| formula | symmetry | case | theory | density of states within about 0.4 eV of the Fermi level [states/eV per atom] |
|---|---|---|---|---|
| MoRe3S4Te4 | R3m | neutral Re_i center, calculated in a cell of 48 atoms | PBEsol | 0.210 |
| Hf2NbCN2 | P3m1 | neutral Nb vacancy, 24-atom cell | r2SCAN | 0.170 |
| dititanium carbide | C2/m | P_C center, substitution level 1/12 | revPBE | 0.665 |
| TiNb4CN4 | C2/m | neutral C_i center, calculated in a cell of 30 atoms | PBE | 0.378 |
| FeCu4Al5 | P4/mmm | Co_Fe center, substitution level 1/4 | PBE | 0.307 |
| WMo | Cmme | neutral H_i center, calculated in a cell of 36 atoms | PBEsol | 0.547 |
| Zr2Ga | I4/mcm | - | PBE | 1.026 |
| Nb2WMoS8 | P3m1 | - | GFN1-xTB (tight binding) | 0.477 |